Simulation summary

Task: estimate the PBEsol+D4 result for CmS2 [P2_1/m, No. 11] (-1.6% uniaxial strain along [001]).
Answer: volume 18.7 Å³ per atom

Q: What does DFT (PBEsol) give for Ba3NiO4 [R-3c, No. 167]?
A: The volume is 17.8 Å³ per atom.

Q: What does hybrid DFT (HSE06) give for HgAlGaSe2Te2 [C2, No. 5]?
A: The volume is 29.6 Å³ per atom.

Q: What does PET-MAD-S 1.6 (machine-learned potential) give for RaPtCl6 [R-3m, No. 166]?
A: The volume is 27.3 Å³ per atom.

Q: What does DFT (r2SCAN) give for Y3In3Si [Imm2]?
A: The volume is 26.0 Å³ per atom.

Q: What does r²SCAN+D3(BJ) give for carbon diselenide (CSe2) [P4_2/mnm, No. 136]?
A: The volume is 30.7 Å³ per atom.

Task: estimate the DFT (PBEsol) result for Co2PtAl4 [R3m, No. 160] (R3m order with 50% unlike pairs).
Answer: volume 13.6 Å³ per atom

Task: estimate the rev-vdW-DF2 result for Hf3CrSe8 [P-3m1, No. 164].
Answer: volume 23.5 Å³ per atom